First-principles data

crystal; space group; theory; dimensionless electron–phonon coupling (EPC) strength λ; percentage of the electron-phonon coupling constant λ from the three lowest branches [%]; superconducting critical temperature T_c [K]; anisotropic T_c [K]; McMillan superconducting critical temperature [K]; Allen-Dynes superconducting critical temperature [K]
rhombohedral Bi2SbTe; R-3m, #166; PBEsol with spin–orbit coupling; 0.74; 32; 2.5; 2.6; 2.7; 2.8